Simulation summary

monoclinic Sc2Cr4Co3C3 (#15) was studied in r²SCAN, where its Sc 3d electron count per atom (filled states) equals 1.9, its Sc 3d-band center vs. EF (occupied states) equals -2.59 eV, its Cr 3d electron count per atom (filled states) equals 5.1, its Cr 3d-band center vs. EF (occupied states) equals -2.48 eV, its Co 3d electron count per atom (filled states) equals 7.7 and its Co 3d-band center vs. EF (occupied states) equals -2.57 eV.
Within r2SCAN+U, monoclinic YMn4Am3O12 (#6) is found to have an Am 5f electron count per atom (filled states) of 6.2, an Am 5f-band center vs. EF (occupied states) of -0.83 eV, an O 2p electron count per atom (filled states) of 4.9 and an O 2p-band center vs. EF (occupied states) of -4.23 eV.
Within r²SCAN, monoclinic NiFe2Se4 (#12) is found to have a Ni 3d electron count per atom (filled states) of 8.6, a Ni 3d-band center vs. EF (occupied states) of -2.51 eV, a Fe 3d electron count per atom (filled states) of 6.5, a Fe 3d-band center vs. EF (occupied states) of -3.08 eV, a Se 4p electron count per atom (filled states) of 4.5 and a Se 4p-band center vs. EF (occupied states) of -3.65 eV.
Within r²SCAN, Mg2RuGa6 (P-3m1) is found to have a Ru 4d electron count per atom (filled states) of 7.7, a Ru 4d-band center vs. EF (occupied states) of -2.20 eV, a Ga 4s electron count per atom (filled states) of 1.1, a Ga 4s-band center vs. EF (occupied states) of -6.57 eV, a Ga 4p electron count per atom (filled states) of 2.3 and a Ga 4p-band center vs. EF (occupied states) of -3.96 eV.
Y4AlSe3 (Pm-3m) was studied in r²SCAN, where its Y 4d electron count per atom (filled states) equals 2.1, its Y 4d-band center vs. EF (occupied states) equals -3.10 eV, its Al 3p electron count per atom (filled states) equals 2.4, its Al 3p-band center vs. EF (occupied states) equals -1.29 eV, its Se 4p electron count per atom (filled states) equals 4.6 and its Se 4p-band center vs. EF (occupied states) equals -4.84 eV.
Within r²SCAN, cubic MnAu7 (#225) is found to have a Mn 3d electron count per atom (filled states) of 5.4, a Mn 3d-band center vs. EF (occupied states) of -3.89 eV, an Au 5d electron count per atom (filled states) of 9.8 and an Au 5d-band center vs. EF (occupied states) of -4.53 eV.
Within r2SCAN+rVV10, monoclinic C14H10ClN3Pd (#15) is found to have a Pd 4d electron count per atom (filled states) of 8.6, a Pd 4d-band center vs. VBM (occupied states) of -2.25 eV, a C 2p electron count per atom (filled states) of 2.7, a C 2p-band center vs. VBM (occupied states) of -5.48 eV, a N 2p electron count per atom (filled states) of 3.4 and a N 2p-band center vs. VBM (occupied states) of -5.50 eV.
Within r2SCAN+rVV10, orthorhombic Fr2Pd3NpS6 (#69) is found to have a Pd 4d electron count per atom (filled states) of 8.8, a Pd 4d-band center vs. VBM (occupied states) of -2.48 eV, a Np 6d electron count per atom (filled states) of 2.5, a Np 5f electron count per atom (filled states) of 3.9, a Np 5f-band center vs. VBM (occupied states) of -0.65 eV and a S 3p electron count per atom (filled states) of 4.6.
Within r²SCAN, orthorhombic ordered Hf1.5Ti1.5In (#47) is found to have a Hf 5d electron count per atom (filled states) of 3.1, a Hf 5d-band center vs. EF (occupied states) of -1.65 eV, a Ti 3d electron count per atom (filled states) of 2.8, a Ti 3d-band center vs. EF (occupied states) of -1.25 eV, an In 5s electron count per atom (filled states) of 1.1 and an In 5s-band center vs. EF (occupied states) of -6.51 eV.
Y4Mg3Bi (R-3m) was studied in r²SCAN, where its Y 4d electron count per atom (filled states) equals 2.4, its Y 4d-band center vs. EF (occupied states) equals -1.38 eV, its Bi 6s electron count per atom (filled states) equals 1.6, its Bi 6s-band center vs. EF (occupied states) equals -11.58 eV, its Bi 6p electron count per atom (filled states) equals 3.8 and its Bi 6p-band center vs. EF (occupied states) equals -3.29 eV.
Within r²SCAN, RbBe2F5 (C2) is found to have a Rb 4p electron count per atom (filled states) of 6.0, a Rb 4p-band center vs. VBM (occupied states) of -6.12 eV, a F 2p electron count per atom (filled states) of 5.6 and a F 2p-band center vs. VBM (occupied states) of -1.70 eV.
monoclinic C12H18Au2CuN6 (#4) was studied in r2SCAN+rVV10, where its N 2p electron count per atom (filled states) equals 3.7, its N 2p-band center vs. VBM (occupied states) equals -4.19 eV, its H 1s electron count per atom (filled states) equals 0.7 and its H 1s-band center vs. VBM (occupied states) equals -5.17 eV.